Crystal, Symmetry, System, Method, Remark, Result
SiC, P63mc, "interstitial F at the C core of the basal 90° Shockley partial, 4H polytype, Burgers vector 1/3⟨1-100⟩, line along ⟨11-20⟩, glide plane (0001), core structure: glide set, with the double-period reconstruction, one defect per 12.3 Å of line", dielectric-dependent r²SCAN hybrid on r²SCAN geometries, the same calculation in r2SCAN missed its lab check in Si, "segregation energy from the bulk (charge state -1) to the dislocation core (charge state 0), Fermi level at mid-gap, sign chosen so that positive means attraction 2.12 eV"
cubic silicon (Si), #227, "Bi replacing Si at a full screw dislocation, Burgers vector 1/2⟨110⟩, line along ⟨110⟩, core structure: glide set, reconstructed with a double period, one defect per 15.4 Å of line", HSE06 on r²SCAN geometries, the same calculation in r2SCAN missed its lab check, binding energy to the dislocation (positive = attractive) at a Fermi level 0.22 eV above the VBM 0.39 eV; binding energy to the dislocation (positive = attractive) at a Fermi level 0.95 eV above the VBM 0.57 eV